Simulation summary

At the transition-state theory on HSE06-D3(BJ)//r2SCAN+rVV10 level, bis(cyclopentadienyl)ruthenium adsorbed on hydroxylated monoclinic HfO2(-111), with 2.3 terminal OH and 2.3 bridging OH per nm² (1.31 nm² cell) (remark: not checked against measurements; the reference surface relaxed to a lower form) shows a Arrhenius activation energy of molecular desorption (250 °C) of 0.85 eV, a log10 of the rate constant of molecular desorption in s⁻¹ (150 °C) of 6.2, a log10 of the rate constant of molecular desorption in s⁻¹ (250 °C) of 8.1, a log10 of the rate constant of molecular desorption in s⁻¹ (350 °C) of 9.4 and a log10 of the rate constant of molecular desorption in s⁻¹ (450 °C) of 10.4.
At the transition-state theory on r2SCAN+rVV10 level, HfCl4 adsorbed on a full inhibitor layer of phenylphosphonic acid (bound by PhPO3H2 → PC6H6O3* + ½ H2; 2.0 per nm²) on bare W(110) surface (slab cell with a surface area of 1.48 nm²) (remark: not checked against measurements; with estimated vibrations) shows a Arrhenius activation energy of molecular desorption (250 °C) of 1.45 eV, a log10 of the prefactor of molecular desorption in s⁻¹ (250 °C) of 18.3, a log10 of the rate constant of molecular desorption in s⁻¹ (150 °C) of 1.0, a log10 of the rate constant of molecular desorption in s⁻¹ (250 °C) of 4.3 and a log10 of the rate constant of molecular desorption in s⁻¹ (350 °C) of 6.6.
At the transition-state theory on HSE06-D3(BJ)//r2SCAN+rVV10 level, dicarbonyl(cyclopentadienyl)cobalt adsorbed on a full inhibitor layer of acetic acid (bound by AcOH + OH* → C2H3O2* + H2O; 0.7 per nm²) on methylated amorphous SiO2 (a model of SiOCH), with 2.8 Si-CH3 and 1.4 OH per nm² (1.45 nm² cell) (remark: not checked against measurements; one patch of a glass that a learned potential made; the slab may have a lower form; with estimated vibrations) shows a Arrhenius activation energy of molecular desorption (250 °C) of 0.65 eV, a log10 of the rate constant of molecular desorption in s⁻¹ (150 °C) of 9.4, a log10 of the rate constant of molecular desorption in s⁻¹ (250 °C) of 10.9 and a log10 of the rate constant of molecular desorption in s⁻¹ (350 °C) of 11.9.
At the transition-state theory on optB88-vdW//r2SCAN+rVV10 level, imidazole adsorbed on bare Ru(0001) surface (slab cell with a surface area of 1.01 nm²) (remark: not checked against measurements) shows a Arrhenius activation energy of molecular desorption (250 °C) of 1.52 eV, a log10 of the rate constant of molecular desorption in s⁻¹ (150 °C) of 0.5, a log10 of the rate constant of molecular desorption in s⁻¹ (250 °C) of 4.0, a log10 of the rate constant of molecular desorption in s⁻¹ (350 °C) of 6.3 and a log10 of the rate constant of molecular desorption in s⁻¹ (450 °C) of 8.0.
At the transition-state theory on optB88-vdW//r2SCAN+rVV10 level, MoCl5 adsorbed on a full inhibitor layer of acetylacetone (enol) (bound by Hacac + OH* → C5H7O2* + H2O; 2.5 per nm²) on amorphous RuO<sub>2</sub> film on Ru(0001) bearing 3.8 OH/nm² (model of the native oxide on Ru) (slab cell with a surface area of 1.57 nm²) (remark: not checked against measurements; its electronic state is in doubt; one patch of a glass that a learned potential made; with estimated vibrations) shows a Arrhenius activation energy of molecular desorption (400 °C) of 1.78 eV, a log10 of the rate constant of molecular desorption in s⁻¹ (250 °C) of 1.9, a log10 of the rate constant of molecular desorption in s⁻¹ (400 °C) of 5.7 and a log10 of the rate constant of molecular desorption in s⁻¹ (550 °C) of 8.1.
According to transition-state theory on r2SCAN+rVV10, MoO2Cl2 adsorbed on a full inhibitor layer of acetylacetone (enol) (bound by Hacac + OH* → C5H7O2* + H2O; 2.8 per nm²), less one molecule per cell, on model of the native oxide film on cobalt, wurtzite CoO(0001) with bridging OH at a surface density of 5.7 nm⁻² (slab cell with a surface area of 1.40 nm²) (remark: not checked against measurements; with estimated vibrations) has a Arrhenius activation energy of molecular desorption (400 °C) of 3.14 eV, a log10 of the prefactor of molecular desorption in s⁻¹ (400 °C) of 17.7, a log10 of the rate constant of molecular desorption in s⁻¹ (250 °C) of -12.6, a log10 of the rate constant of molecular desorption in s⁻¹ (400 °C) of -5.8 and a log10 of the rate constant of molecular desorption in s⁻¹ (550 °C) of -1.5.
At the transition-state theory on r2SCAN+rVV10 level, Mo(CO)6 adsorbed on a full inhibitor layer of 1,3-dimethylimidazol-2-ylidene (bound by IMe → C5H7N2* + ½ H2; 3.4 per nm²), less one molecule per cell, on clean (100) surface of TiN (slab cell with a surface area of 1.78 nm²) (remark: not checked against measurements; with estimated vibrations) shows a Arrhenius activation energy of molecular desorption (250 °C) of 1.08 eV, a log10 of the prefactor of molecular desorption in s⁻¹ (250 °C) of 18.9, a log10 of the rate constant of molecular desorption in s⁻¹ (150 °C) of 6.0, a log10 of the rate constant of molecular desorption in s⁻¹ (250 °C) of 8.5 and a log10 of the rate constant of molecular desorption in s⁻¹ (350 °C) of 10.1.
According to transition-state theory on optB88-vdW//r2SCAN+rVV10, HfCl4 adsorbed on a full inhibitor layer of aniline (bound by aniline → C6H6N* + H*; 3.6 per nm²), less one molecule per cell, on bare CoSi2(111), ending in a Si-Co-Si trilayer (1.10 nm² cell) (remark: not checked against measurements; with estimated vibrations) has a Arrhenius activation energy of molecular desorption (250 °C) of 1.08 eV, a log10 of the rate constant of molecular desorption in s⁻¹ (150 °C) of 4.1, a log10 of the rate constant of molecular desorption in s⁻¹ (250 °C) of 6.6 and a log10 of the rate constant of molecular desorption in s⁻¹ (350 °C) of 8.2.
According to transition-state theory on rev-vdW-DF2//r2SCAN+rVV10, MoCl5 adsorbed on a full inhibitor layer of acetic acid (bound by AcOH + OH* → C2H3O2* + H2O; 4.1 per nm²) on amorphous MoO3 with 4.1 OH per nm² (a model of molybdenum's native oxide) (1.46 nm² cell) (remark: not checked against measurements; a structure isn't fully relaxed; one patch of a glass that a learned potential made; the reference layer relaxed to a lower form; with estimated vibrations) has a Arrhenius activation energy of molecular desorption (400 °C) of 0.83 eV, a log10 of the rate constant of molecular desorption in s⁻¹ (250 °C) of 9.3, a log10 of the rate constant of molecular desorption in s⁻¹ (400 °C) of 11.2 and a log10 of the rate constant of molecular desorption in s⁻¹ (550 °C) of 12.3.
According to transition-state theory on r2SCAN+rVV10, MoO2Cl2 adsorbed on a full inhibitor layer of butanethiol (bound by BuSH + OH* → C4H9S* + H2O; 3.0 per nm²) on hydroxylated monoclinic ZrO2(-111), with 4.5 bridging OH per nm² (1.33 nm² cell) (remark: not checked against measurements; with estimated vibrations) has a Arrhenius activation energy of molecular desorption (400 °C) of 2.06 eV, a log10 of the rate constant of molecular desorption in s⁻¹ (250 °C) of -1.2, a log10 of the rate constant of molecular desorption in s⁻¹ (400 °C) of 3.2 and a log10 of the rate constant of molecular desorption in s⁻¹ (550 °C) of 6.0.
At the transition-state theory on r2SCAN+rVV10 level, (cyclopentadienyl)trimethoxohafnium adsorbed on a full inhibitor layer of acetylacetone (enol) (bound by Hacac → C5H7O2* + ½ H2; 2.7 per nm²), less one molecule per cell, on bare Cu(111) surface (slab cell with a surface area of 1.48 nm²) (remark: not checked against measurements; the inhibitors move aside, over an unknown barrier; with estimated vibrations) shows a Arrhenius activation energy of molecular desorption (250 °C) of 0.90 eV, a log10 of the prefactor of molecular desorption in s⁻¹ (250 °C) of 20.9, a log10 of the rate constant of molecular desorption in s⁻¹ (150 °C) of 10.2 and a log10 of the rate constant of molecular desorption in s⁻¹ (250 °C) of 12.2.
According to transition-state theory on optB88-vdW//r2SCAN+rVV10, tetrakis(ethylmethylamido)hafnium adsorbed on silicon (100) surface, 2×1 dimer reconstruction, with one chlorine atom on each dimer atom (slab cell with a surface area of 1.18 nm²) (remark: not checked against measurements; an electron probably moves on adsorption; crowded by its periodic images) has a Arrhenius activation energy of molecular desorption (250 °C) of 0.93 eV, a log10 of the rate constant of molecular desorption in s⁻¹ (150 °C) of 8.1, a log10 of the rate constant of molecular desorption in s⁻¹ (250 °C) of 10.3, a log10 of the rate constant of molecular desorption in s⁻¹ (350 °C) of 11.7 and a log10 of the rate constant of molecular desorption in s⁻¹ (450 °C) of 12.7.
According to transition-state theory on r2SCAN+rVV10, RuO4 adsorbed on hydroxylated rutile SnO<sub>2</sub>(110) (4.7 terminal and 4.7 bridging OH per nm²) (slab cell with a surface area of 1.29 nm²) (remark: not checked against measurements; sensitive to the slab's thickness) has a Arrhenius activation energy of molecular desorption (250 °C) of 0.38 eV, a log10 of the prefactor of molecular desorption in s⁻¹ (250 °C) of 15.3, a log10 of the rate constant of molecular desorption in s⁻¹ (150 °C) of 10.8, a log10 of the rate constant of molecular desorption in s⁻¹ (250 °C) of 11.7, a log10 of the rate constant of molecular desorption in s⁻¹ (350 °C) of 12.2 and a log10 of the rate constant of molecular desorption in s⁻¹ (450 °C) of 12.6.
According to transition-state theory on rev-vdW-DF2//r2SCAN+rVV10, tricarbonyl(2,3-dimethylbutadiene)ruthenium adsorbed on clean (100) surface of TiC (slab cell with a surface area of 1.21 nm²) (remark: not checked against measurements) has a Arrhenius activation energy of molecular desorption (250 °C) of 1.70 eV, a log10 of the rate constant of molecular desorption in s⁻¹ (150 °C) of 1.1, a log10 of the rate constant of molecular desorption in s⁻¹ (250 °C) of 5.0, a log10 of the rate constant of molecular desorption in s⁻¹ (350 °C) of 7.6 and a log10 of the rate constant of molecular desorption in s⁻¹ (450 °C) of 9.5.
At the transition-state theory on rev-vdW-DF2//r2SCAN+rVV10 level, MoO2Cl2 adsorbed on a full inhibitor layer of butanethiol (bound by BuSH → C4H9S* + ½ H2; 5.9 per nm²), less one molecule per cell, on bare Mo(110) surface (slab cell with a surface area of 1.54 nm²) (remark: not checked against measurements; it binds more strongly between the inhibitors; the adsorbed precursor is ionized, so this holds only at about one per cell; with estimated vibrations) shows a Arrhenius activation energy of molecular desorption (400 °C) of 0.60 eV, a log10 of the rate constant of molecular desorption in s⁻¹ (250 °C) of 10.6, a log10 of the rate constant of molecular desorption in s⁻¹ (400 °C) of 11.9 and a log10 of the rate constant of molecular desorption in s⁻¹ (550 °C) of 12.7.
According to transition-state theory on HSE06-D3(BJ)//r2SCAN+rVV10, H2 adsorbed on a full inhibitor layer of ethanol (bound by EtOH + OH* → C2H5O* + H2O; 3.4 per nm²) on a-WO<sub>3</sub> surface (4.1 OH nm⁻²) representing the native oxide of tungsten (slab cell with a surface area of 1.46 nm²) (remark: r2SCAN+rVV10 missed its lab check on layers' densities and losses; one patch of a glass that a learned potential made) has a Arrhenius activation energy of molecular desorption (250 °C) of 0.03 eV, a log10 of the rate constant of molecular desorption in s⁻¹ (150 °C) of 12.3, a log10 of the rate constant of molecular desorption in s⁻¹ (250 °C) of 12.4, a log10 of the rate constant of molecular desorption in s⁻¹ (350 °C) of 12.4 and a log10 of the rate constant of molecular desorption in s⁻¹ (450 °C) of 12.4.